DFT results

* bare monoclinic-phase HfO$_2$($\bar{1}$11), reaction H2S → SH* + H* (dissociative adsorption), 1.31 nm² cell: HSE06-D3(BJ)//r²SCAN+rVV10 (remark: r2SCAN+rVV10 missed its lab check on barriers) activation energy E$_a$ measured from the adsorbed state 0.02 eV, E$_{TS}$ relative to the separated reactants -0.93 eV, activation barrier for the reverse reaction 0.52 eV
* baddeleyite (zirconium oxide), Mg-for-Zr substitution, charge -2, no free-carrier scattering, 1e20 defects/cm³, 300 K, relaxation-time approximation: HSE06 (partly with r²SCAN force constants) + T-matrix and Boltzmann transport (remark: the same calculation in r2SCAN missed its lab check on dopants that give free carriers; the defect's scattering is probably a little low; the host's anharmonic force constants fit less well than usual) phonon MFP at 50% thermal conductivity accumulation 22 nm
* zinc blende AlN with Li on 2.08% of the cation sites and Si on 4.17% of the cation sites, stress-free, one quasi-random Al45Si2LiN48 cell: DFT-LDA (remark: not checked against measurements) total energy difference with respect to the wurtzite phase 52.9 meV per formula unit
* hydroxyl-covered wurtzite-type ZnO(0001) bearing 5.6 bridge-bonded OH groups per square nanometer, surface Zn atom (bonded to 4 O, and to F of the adsorbate; 1.0 Å below the adsorbate-free surface's top heavy atom) beside reacted NF3 (split into NO (with O from the slab, on O) and 3 × F (on Zn)), coverage 0.92 per nm²: r²SCAN ΔSCF on r²SCAN+rVV10 geometries (remark: its lab check passed, but had no case like this; the slab has an unscreened polarization field; the slab's own field lowers the top's lines by roughly 0.2 eV against the substrate's; other products may be lower) XPS chemical shift of Zn 2p3/2 from the substrate component 0.02 eV, initial-state component of the Zn 2p3/2 binding energy shift with respect to the substrate line -0.60 eV